We ran r2SCAN on r2SCAN+rVV10 geometries on intact adsorbed SiH2(NHtBu)2 on clean α-Al₂O₃(0001) (adsorbate coverage of 0.73 per nm²) (remark: partly dissociated, with a bond stretched by over 18%; a bond of the surface opens) and found that its vacuum level (VL) shift due to the adsorbate, referenced to the adsorbate-free surface is -0.49 eV.
We ran r2SCAN on r2SCAN+rVV10 geometries on the adsorbed product of the step O-H* + SiMe2(NMe2)2 → O-SiMe2(NMe2)* + HNMe2 on hydroxylated m-HfO₂(1̄11) with terminal and bridging OH coverages of 2.3 and 2.3 nm⁻² (adsorbate coverage of 0.76 per nm²) (remark: the product may have lower forms) and found that its vacuum level (VL) shift due to the adsorbate, referenced to the adsorbate-free surface is -0.52 eV.
When reacted SiCl4 (split into Cl3Si (on O) and Cl (on Si)) on dried amorphous SiO2, with strained, exposed Si and 1.4 free OH per nm² (coverage 0.69 per nm²) is calculated with r2SCAN on r2SCAN+rVV10 geometries (remark: one small patch, and a learned potential made the glass; the surface is metastable, as it has a lower form; other products may be lower), the vacuum level (VL) shift due to the adsorbate, referenced to the adsorbate-free surface is 0.06 eV.
We ran r2SCAN on r2SCAN+rVV10 geometries on reacted H2O2 (split into O (on Si) and H2O (with no bond to the surface)) on H/Si(100)-(2×1) (1 ML, one H per dimer atom) (adsorbate coverage of 0.85 per nm²) (remark: other products may be lower) and found that its vacuum level (VL) shift due to the adsorbate, referenced to the adsorbate-free surface is -0.06 eV.
When intact adsorbed SiH2Cl2 on clean amorphous InGaZnO₄ surface (adsorbate coverage of 0.86 per nm²) is calculated with r2SCAN on r2SCAN+rVV10 geometries (remark: one small patch, and a learned potential made the glass; at best metastable, as a reacted form is lower), the vacuum level (VL) shift due to the adsorbate, referenced to the adsorbate-free surface is -0.80 eV.
We ran r2SCAN on r2SCAN+rVV10 geometries on the adsorbed product of the step N-HfCl3* + N2H4 → N-HfCl2(NHNH2)* + HCl (earlier: HfCl4 binds at N-H and loses Cl as HCl) on β-Si₃N₄(0001) surface with 6.0 NH₂ and 6.0 NH groups per nm² (adsorbate coverage of 0.67 per nm²) (remark: the product may have lower forms) and found that its vacuum level (VL) shift due to the adsorbate, referenced to the adsorbate-free surface is 0.77 eV.